- fluorite-type SrF2: r2SCAN+D4 bulk modulus B0 76 GPa [lab value: bulk modulus 70.09 GPa (fluorite, 298 K, isothermal, ultrasonic pulse)]
- phenacite (Be2SiO4): revPBE+D3 bulk modulus B0 181 GPa [lab value: bulk modulus 201 GPa (phenakite, single crystal, isothermal, single-crystal XRD compression)]